Simulation summary

Within optB86b-vdW on r2SCAN geometries, Ti migration by the vacancy mechanism in Ag [Fm-3m] (on Ag's site, paired with a vacancy of Ag) is found to have a magnetic moment of Ti in the lowest-energy state of 0.66 Bohr magnetons.